Simulation summary

pristine TiN(100), MoOCl4 adsorbed on a full inhibitor layer of aniline (bound by aniline → C6H6N* + ½ H2; 4.5 per nm²), 1.78 nm² cell by transition-state theory on optB88-vdW//r2SCAN+rVV10 (remark: not checked against measurements; its electronic state is in doubt; the adsorbed precursor is ionized, so this holds only at about one per cell; with estimated vibrations) → Arrhenius activation energy of molecular desorption at 400 °C 1.23 eV, decadic logarithm of the molecular desorption rate constant in s⁻¹ at 250 °C 4.7, decadic logarithm of the molecular desorption rate constant in s⁻¹ at 400 °C 7.4, decadic logarithm of the molecular desorption rate constant in s⁻¹ at 550 °C 9.0
decomposition of adsorbed SiI3OC(CH3)(CHC(CH3)(O)) to adsorbed acetylacetonate and adsorbed SiI3 on the silicon-terminated (011) surface of IrSi (indexed with b < a < c), acac: acetylacetonate by r2SCAN+rVV10//rev-vdW-DF2 (remark: not checked against measurements; a lower, chelated state may have been missed) → ΔE_rxn (species adsorbed separately) -1.19 eV
S in place of one Al atom 4.7 Å below the Al-terminated θ-CuAl2(001) surface, S relaxes off the site by r2SCAN+rVV10 on rescaled rev-vdW-DF2 geometries (remark: the same calculation in rev-vdW-DF2 missed its lab check on pure metals) → substitution energy of S for Al (S referenced to gas-phase H2S minus H2, Al to solid Al) 0.71 eV
a-SiO2 with 2.1 OSiMe3/nm² and 2.1 OH/nm², etch step (*O)3Si(OH) + H2O(g) → (*O)2Si(OH)2 + *OH (H2O breaking the Si-O back bond), at the Si that starts bonded to O at 1.60, O at 1.61, O at 1.62 and O at 1.65 Å, whose 1.65 Å bond breaks, 1.45 nm² cell by transition-state theory on r2SCAN+rVV10 (remark: this method missed its lab check on barriers; a higher saddle may lie on the way; one patch of a glass that a learned potential made; one site of one small amorphous model) → log10 of the rate of passage through the TS in s⁻¹ per free site from the gas-phase reactant at 1 Torr and 25 °C -14.6, log10 of the rate of passage through the TS in s⁻¹ per free site from the gas-phase reactant at 1 Torr and 250 °C -7.5, log10 of the rate of passage through the TS in s⁻¹ per free site from the gas-phase reactant at 1 Torr and 600 °C -3.7, common logarithm of the rate coefficient in s⁻¹ for crossing the barrier from the adsorbed state at 25 °C -13.3, common logarithm of the rate coefficient in s⁻¹ for crossing the barrier from the adsorbed state at 250 °C -2.4, common logarithm of the rate coefficient in s⁻¹ for crossing the barrier from the adsorbed state at 600 °C 3.3